Calculated properties

At the PBEsol level, Ca2HfVN4 (space group P2/m, no. 10) shows a formation energy per atom of -1.36 eV per atom. According to SCAN+rVV10, antimony selenoiodide (space group P6_3mc, no. 186) has a formation energy per atom of -0.41 eV per atom. Experiment gives SbSeI (Pnma) a formation enthalpy of -22.3 kcal/mol (vapour pressure measurement). At the SevenNet-l3i5 (machine-learned potential) level, ordered Hg0.5Zn0.5PbBi2 (space group I-4, no. 82) (remark: doubtful: it relaxed to a cell whose proportions differ from the given one's by over 8%) shows a formation energy per atom of 0.13 eV per atom. At the r²SCAN level, LiYTe2 (space group I4_1/amd, no. 141) shows a formation energy per atom of -1.53 eV per atom. At the r²SCAN level, InGa5N6 (space group P3m1, no. 156) shows a formation energy per atom of -0.51 eV per atom. According to optB86b-vdW, Zr4CuAg (space group P4/mmm, no. 123) (remark: doubtful: it includes the strain energy of another functional's geometry) has a formation energy per atom of -0.13 eV per atom. At the r2SCAN+rVV10 level, RbKAgAs (space group P2_1/m, no. 11) shows a formation energy per atom of -0.47 eV per atom. According to r²SCAN, NbCu2Al (space group P6_3/mmc, no. 194) has a formation energy per atom of -0.12 eV per atom. According to r2SCAN+D3(BJ)+SOC, Cs2LiWF6 (space group Fm-3m) has a formation energy per atom of -2.62 eV per atom. At the AM05 level, In3BP2As2 (space group Amm2) (remark: doubtful: it includes the strain energy of another functional's geometry) shows a formation energy per atom of 0.05 eV per atom. At the PET-OMAD-S (machine-learned potential) level, half-Heusler MgPtSb (space group F-43m) shows a formation energy per atom of -0.69 eV per atom. According to LDA, YZrZn6 (space group P-6m2) (remark: doubtful: it includes the strain energy of another functional's geometry) has a formation energy per atom of -0.30 eV per atom. At the optB88-vdW level, half-Heusler ScPtSb (space group F-43m) shows a formation energy per atom of -1.13 eV per atom. At the HSE06 level, IrPtCu (space group P4/nmm) shows a formation energy per atom of -0.08 eV per atom. At the HSE06+D3(BJ) level, TeSe2 (space group C2, no. 5) shows a formation energy per atom of -0.01 eV per atom. At the MS-B86bl level, Y2ZrScSn4 (space group Cm) shows a formation energy per atom of -0.71 eV per atom.